First-principles data

isotropic Eliashberg theory in r²SCAN gives Sc7S8 (space group Fm-3m, #225) (spin-orbit: if heavy) a superconducting Tc within the isotropic approximation to Eliashberg theory of 0.4 K. Eliashberg theory (on r²SCAN's linear response, with PBEsol's spin-orbit correction) predicts that VW3 (space group Pm-3n) (spin-orbit: if heavy) has a superconducting Tc within the isotropic approximation to Eliashberg theory of 1.8 K, an anisotropic Eliashberg Tc (r2SCAN, with any spin-orbit correction) of 2.1 K, an electron-phonon coupling strength of 0.53, an ω_log (r2SCAN, with any SOC correction) of 18.1 meV, a r2SCAN electronic specific heat coefficient γ, including any spin-orbit correction of 13.14 mJ/(mol K²) and a defect-free London length λL calculated with r2SCAN, including the spin-orbit correction if any of 75 nm. isotropic Eliashberg theory in PBEsol gives LiZn2SnO4 (space group I-42m, #121) a superconducting Tc within the isotropic approximation to Eliashberg theory of 9.7 K. isotropic Eliashberg theory in r²SCAN gives As3Se2 (space group R-3m, #166) (remark: relaxed again to a c axis 11% longer than its try's) a superconducting Tc within the isotropic approximation to Eliashberg theory of 0.7 K. isotropic Eliashberg theory in r²SCAN predicts that Pd6PH2 (space group Pmma, #51) (spin-orbit: if heavy) has a superconducting Tc within the isotropic approximation to Eliashberg theory of 6.9 K. Eliashberg theory (on r²SCAN's linear response, with PBEsol's spin-orbit correction) gives BaPt2Be2 (space group I4/mmm, #139) (spin-orbit: if heavy) a superconducting Tc within the isotropic approximation to Eliashberg theory of 0.0 K, an anisotropic Eliashberg Tc (r2SCAN, with any spin-orbit correction) of 0.0 K, an electron-phonon coupling strength of 0.21, an ω_log (r2SCAN, with any SOC correction) of 16.5 meV, a r2SCAN electronic specific heat coefficient γ, including any spin-orbit correction of 3.71 mJ/(mol K²) and a λ⟨ω²⟩ (r2SCAN, with any SOC correction) of 199 meV². isotropic Eliashberg theory in PBEsol predicts that Tc7N (space group R-3, #148) has a superconducting Tc within the isotropic approximation to Eliashberg theory of 11.4 K. isotropic Eliashberg theory in r²SCAN predicts that Mg5B6O2 (space group R-3m, #166) (spin-orbit: if heavy) has a superconducting Tc within the isotropic approximation to Eliashberg theory of 12.0 K.